DFT results

In2TaHf3B6 in P3m1
functional: r2SCAN
density: 10.89 g cm⁻³
energy above the convex hull of competing phases: 113 meV/atom
energy of cohesion: 6.49 eV/atom
DOS at E_F: 0.33 per eV per atom